Compound; Symmetry; Case; Method; Relative energy ΔE of the NaCl-type structure (RPA) [meV/atom]
wurtzite CdO; P6₃mc; type: rock salt; the RPA on a second structure type (on r2SCAN's orbitals); -68
wurtzite CuH; -; -; the RPA on a second structure type (on r2SCAN's orbitals); 154